Computed values

## Al2EuGa2 [I4/mmm, No. 139], (100) slab, 8.4 Å film
PBEsol results
⟨dNN⟩: 2.677 Å
film thickness t from the outermost nuclear positions: 6.601 Å
shortest nearest-neighbor distance: 2.483 Å

## STeW [Pm, No. 6], 2D sheet, 2 layers
sX-LDA results
IP: 5.30 eV

## Cu2PdSn [Pmn2_1, No. 31], neutral Pd on the Cu site (Pd_Cu) (site 2 of 2), 32-atom cell
HSE06 results
DOS within ~0.4 eV of EF: 0.281 states/eV per atom

## Cs4Na4Tl4BiSb3 [R3m]
PBEsol+D3(BJ) results
remark: doubtful: it includes the strain energy of another functional's geometry
energy of mixing ΔE_mix (reference states: CsNaTlBi and CsNaTlSb, both in space group R3m): 0.330 meV/atom

## F6Rb2Si [Fm-3m, No. 225], (110) slab, 5.9 Å film
r2SCAN results
E_surf: 0.21 J m⁻²

## B2Fe6Si [Immm, No. 71], neutral Fe monovacancy (V_Fe) (3-fold site), 36-atom cell
HSE06 results
DOS within ~0.4 eV of EF: 0.328 states/eV per atom
spin polarisation near the Fermi level: -26.97 %
total spin moment per cell: 58.39 Bohr magnetons
largest local spin magnetic moment μ_spin: 2.837 Bohr magnetons

## AuSiY [P6_3mc, No. 186], neutral Au monovacancy (V_Au), 24-atom cell
PBEsol results
DOS within ~0.4 eV of EF: 0.383 states/eV per atom

## CoIn [P6/mmm], Mg substituting for In (site 2 of 2), 1 in 18
r2SCAN results
remark: doubtful
substitution energy: 0.12 eV